First-principles data

| Crystal | Symmetry | Functional | Result |
|---|---|---|---|
| scandium vanadium carbide ScVC2 | P63/mmc, no. 194 | r²SCAN | number of electrons in occupied 3d states per Sc atom 1.9; centre of gravity of the occupied Sc 3d states with respect to the Fermi energy -3.17 eV; number of electrons in occupied 3d states per V atom 3.8; centre of gravity of the occupied V 3d states with respect to the Fermi energy -3.16 eV; number of electrons in occupied 2p states per C atom 3.3; centre of gravity of the occupied C 2p states with respect to the Fermi energy -4.80 eV |
| TlPb2BrCl4 | C2/m, no. 12 | r2SCAN shifted to the HSE06 gap with spin–orbit coupling | refractive index n for 589 nm light polarised at 16° to the c axis 2.28; refractive index at 589 nm for light polarized along b 2.41; refractive index at 589 nm in a direction 36° from the a axis 2.42 |
| C10H16N4Se3 | P21, no. 4 | r2SCAN+rVV10 shifted to the HSE06 gap | refractive index at 589 nm in a direction 42° from the a axis 1.78; refractive index at 589 nm for light polarized along b 1.96; refractive index n for 589 nm light polarised at 32° to the c axis 2.14 |
| intermetallic V3Rh4Pt | Pmma, no. 51 | r²SCAN | DOS at EF 0.60 per eV per atom |